{"compound": "a free-standing (111) film of 6 cation layers cut from polar orthorhombic (Pca21) Hf0.5Zr0.5O2", "system": "polar axis c, Hf and Zr in alternate planes, with 1 × (OH⁻ added on the positive face and H⁺ added on the negative face), doped with 2 Gd for Hf and 1 O vacancy per 45 Å² cell, dopants in the outermost cation layer at the polarization's positive face", "method": "r2SCAN+rVV10", "remark": "not checked against measurements; includes a lasting rearrangement of the host; sensitive to the arrangement of H", "change in vacuum-level discontinuity on dopant incorporation (surface with positive polarization charge minus surface with negative polarization charge) [eV]": -0.90}
{"compound": "slab model of the orthorhombic Pca21 ZrO2 (001) surface (free-standing, 6 cation layers)", "system": "c-axis polarization, 1×2 cell (53 Å²) containing 1 O vacancy and 1 Mg in place of Zr, the dopants in the outermost cation plane on the P− side, with 2 OH⁻ adsorbed on P+ and 2 H⁺ on P−", "method": "PBEsol on r2SCAN+rVV10 geometries", "remark": "not checked against measurements; sensitive to the arrangement of H", "change in vacuum-level discontinuity on dopant incorporation (surface with positive polarization charge minus surface with negative polarization charge) [eV]": -1.00}
{"compound": "m-ZrO2 (-111) slab in vacuum (P21/c, 6 cation layers)", "system": "with 2 H2O taken up on each face, doped with 1 Ge for Zr per 44 Å² cell, dopants in the second cation layer", "method": "r2SCAN+rVV10", "remark": "not checked against measurements; sensitive to the arrangement of H", "change in E_vac(dopant side) − E_vac(far side) due to doping [eV]": 0.01}
{"compound": "wurtzite AlN (0001) slab model (space group P63mc, 7 cation layers, no substrate)", "system": "2×2 cell of 33 Å², terminated by 3 OH⁻ (positive face) and 3 H⁺ (negative face), with 1 Al replaced by In in the surface cation layer at the negative face", "method": "LDA on r2SCAN+rVV10 geometries", "remark": "not checked against measurements; sensitive to the arrangement of H", "change in vacuum-level discontinuity on dopant incorporation (surface with positive polarization charge minus surface with negative polarization charge) [eV]": 0.00}
{"compound": "slab model of the orthorhombic Pca21 ZrO2 (001) surface (free-standing, 6 cation layers)", "system": "polarization along the c axis, 1×2 cell, 2 added OH⁻ ions on the positive face and 2 added H⁺ ions on the negative face, 1 Ta_Zr with 1 N_O in the 53 Å² cell, dopants in the middle layers", "method": "r2SCAN+rVV10", "remark": "not checked against measurements; sensitive to the arrangement of H; its sign can depend on which middle layer the dopants took", "change in vacuum-level discontinuity on dopant incorporation (surface with positive polarization charge minus surface with negative polarization charge) [eV]": -0.08}
{"compound": "a free-standing (-111) film of 6 cation layers cut from monoclinic (P21/c) HfO2", "system": "with 2 H2O taken up on each face, doped with 2 N for O and 1 O vacancy per 44 Å² cell, dopants in the outermost cation layer", "method": "PBEsol on r2SCAN+rVV10 geometries", "remark": "not checked against measurements; sensitive to the arrangement of H", "change in E_vac(dopant side) − E_vac(far side) due to doping [eV]": -0.77}
{"compound": "a free-standing (111) film of 6 cation layers cut from polar orthorhombic (Pca21) ZrO2", "system": "polar axis c, with 1 × (OH⁻ added on the positive face and H⁺ added on the negative face), doped with 2 Gd for Zr and 1 O vacancy per 46 Å² cell, dopants in the outermost cation layer at the polarization's positive face", "method": "LDA on r2SCAN+rVV10 geometries", "remark": "not checked against measurements; includes a lasting rearrangement of the host; sensitive to the arrangement of H", "change in vacuum-level discontinuity on dopant incorporation (surface with positive polarization charge minus surface with negative polarization charge) [eV]": -0.80}
{"compound": "m-Hf0.5Zr0.5O2 (-111) slab in vacuum (P21/c, 6 cation layers)", "system": "Hf and Zr in alternate planes, with 2 H2O taken up on each face, doped with 2 N for O and 1 O vacancy per 44 Å² cell, dopants in the second cation layer at the face with the higher vacuum level before doping", "method": "r2SCAN+rVV10", "remark": "not checked against measurements; sensitive to the arrangement of H", "doping-induced change in the work function difference between faces (initially higher vacuum-level face minus initially lower) [eV]": 0.21}
{"compound": "slab model of the orthorhombic Pca21 Hf0.5Zr0.5O2 (111) surface (free-standing, 6 cation layers)", "system": "polar axis c, Hf and Zr in alternate planes, with 1 × (OH⁻ added on the positive face and H⁺ added on the negative face), doped with 1 Sr for Hf and 1 O vacancy per 45 Å² cell, dopants in the middle layers", "method": "PBEsol on r2SCAN+rVV10 geometries", "remark": "not checked against measurements; the doped film is only metastable; includes a rearrangement of a face; sensitive to the arrangement of H; its sign can depend on which middle layer the dopants took", "change in vacuum-level discontinuity on dopant incorporation (surface with positive polarization charge minus surface with negative polarization charge) [eV]": 0.99}
{"compound": "m-ZrO2 (-111) slab in vacuum (P21/c, 6 cation layers)", "system": "H2O-covered faces (2 per face), doped with 1 Sr on Zr sites and 1 O vacancy per 44 Å² cell, dopants in the topmost cation layer", "method": "LDA on r2SCAN+rVV10 geometries", "remark": "not checked against measurements; includes a lasting rearrangement of the host; sensitive to the arrangement of H", "change in E_vac(dopant side) − E_vac(far side) due to doping [eV]": -0.83}
{"compound": "m-ZrO2 (-111) slab in vacuum (P21/c, 6 cation layers)", "system": "with 2 H2O taken up on each face, doped with 1 Si for Zr per 44 Å² cell, dopants in the outermost cation layer", "method": "PBEsol on r2SCAN+rVV10 geometries", "remark": "not checked against measurements; includes a lasting rearrangement of the host; sensitive to the arrangement of H", "change in E_vac(dopant side) − E_vac(far side) due to doping [eV]": 0.69}
{"compound": "slab model of the orthorhombic Pca21 Hf0.5Zr0.5O2 (001) surface (free-standing, 6 cation layers)", "system": "c-axis polar, Hf and Zr planes alternating, (1×2) cell, 2 OH⁻ adsorbed at the positive polar face and 2 H⁺ at the negative polar face, 2 Dy substituted for Hf and 1 O vacancy in each 53 Å² cell, dopants in the first cation layer of the negative polar face", "method": "PBEsol on r2SCAN+rVV10 geometries", "remark": "not checked against measurements; includes a lasting rearrangement of the host; sensitive to the arrangement of H", "change in vacuum-level discontinuity on dopant incorporation (surface with positive polarization charge minus surface with negative polarization charge) [eV]": -0.75}
{"compound": "slab model of the orthorhombic Pca21 ZrO2 (111) surface (free-standing, 6 cation layers)", "system": "polar c axis, 1×2 cell, 2 OH⁻ on the P+ face and 2 H⁺ on the P− face, 2 Al_Zr + 1 V_O per 92 Å² cell, Al in the outermost cation layer of the P+ face", "method": "r2SCAN+rVV10", "remark": "not checked against measurements; includes a lasting rearrangement of the host; sensitive to the arrangement of H", "change in vacuum-level discontinuity on dopant incorporation (surface with positive polarization charge minus surface with negative polarization charge) [eV]": 0.07}